Simulation summary

MgZnO2 (11-20) [R-3m, No. 166], 7.5 Å slab / DFT-PBEsol / ⟨dNN⟩: 2.034 angstrom / slab thickness d between the centres of the outermost atoms: 5.933 angstrom / minimum interatomic distance: 1.994 angstrom
Zn3Sn [Pmmn, No. 59] / DFT-PBE / average DOS within approximately ±0.4 eV of the Fermi level: 0.358 states/eV per atom
Ga6PSb5 [P1, No. 1], point defect Ga_Sb[0] (site 5 of 5), 24 atoms per supercell, pure elements as reference / optB88-vdW (remark: doubtful: it includes the strain energy of another functional's geometry) / defect formation enthalpy ΔHf: 0.5 eV
vacancy-ordered double perovskite Cs2TeBr6 [Fm-3m] / PET-OMAD-S (machine-learned potential) / ΔHf: -1.2 eV per atom